Computed values

* bare Rh(111), reaction Hf(NMe2)4 → Hf(NMe2)3* + NMe2* (Hf(NMe2)4 = tetrakis(dimethylamido)hafnium) at a full inhibitor layer of aniline (bound by aniline → C6H6N* + ½ H2; 3.0 per nm²), 0.99 nm² cell: r2SCAN+rVV10 (remark: an unconfirmed saddle; r2SCAN+rVV10's magnetism here may be an artefact; the inhibitors move aside, over an unknown barrier) Bader charge on the reacting Hf atom in the transition state 2.42 e, Bader charge on the reacting N atom in the transition state -1.01 e
* clean (110) surface of tungsten, reaction Hf(OiPr)4 → Hf(OiPr)3* + OiPr* (Hf(OiPr)4 = tetraisopropoxohafnium) at a full inhibitor layer of aniline (bound by aniline → C6H6N* + ½ H2; 2.7 per nm²), less one molecule per cell,, A = 1.48 nm² per cell: r2SCAN+rVV10 (remark: an unconfirmed saddle) Bader charge on the reacting Hf atom in the transition state 2.33 e, Bader charge on the reacting O atom in the transition state -1.19 e
* a-HfO$_2$ (6.7 OH/nm²), reaction C7H8N* + H* → toluidine at a full inhibitor layer of p-toluidine (bound by toluidine + OH* → C7H8N* + H2O; 4.2 per nm²), A = 1.19 nm² per cell: r2SCAN+rVV10 (remark: one patch of a glass that a learned potential made) Bader charge on the reacting Hf atom in the transition state 2.64 e, Bader charge on the reacting O atom in the transition state -1.30 e, Bader charge on the reacting H atom in the transition state 0.57 e, Bader charge on the reacting N atom in the transition state -1.31 e
* clean (111) surface of copper, reaction HfCpCl3 → Hf(C5H5)Cl2* + Cl* (HfCpCl3 = trichloro(cyclopentadienyl)hafnium) at a full inhibitor layer of acetic acid (bound by AcOH → C2H3O2* + ½ H2; 6.7 per nm²), A = 1.48 nm² per cell: r2SCAN+rVV10 (remark: an unconfirmed saddle; the inhibitors move aside, over an unknown barrier) Bader charge on the reacting Hf atom in the transition state 2.45 e, Bader charge on the reacting Cl atom in the transition state -0.59 e
* bare tetragonal W$_2$N(001), β-Mo$_2$N-type, reaction HfCl4 → HfCl3* + Cl* at a full inhibitor layer of (dimethylamino)trimethylsilane (bound by SiMe3(NMe2) → SiC5H14N* + ½ H2; 2.0 per nm²), less one molecule per cell,, A = 1.46 nm² per cell: r2SCAN+rVV10 (remark: its electronic state is in doubt; the slab has a lower form) Bader charge on the reacting Hf atom in the transition state 1.88 e, Bader charge on the reacting Cl atom in the transition state -0.67 e
* clean (111) surface of iridium, reaction Hf(NMe2)4 → Hf(NMe2)3* + NMe2* (Hf(NMe2)4 = tetrakis(dimethylamido)hafnium), A = 1.02 nm² per cell: r2SCAN+rVV10 (remark: crowded by its periodic images; the saddle may be that of another motion) Bader charge on the reacting Hf atom in the transition state 2.28 e, Bader charge on the reacting N atom in the transition state -1.02 e